With TASK, we obtain for Zr3Pt4Sb4 (space group I-42m) an average electron effective mass of 0.47 m_e.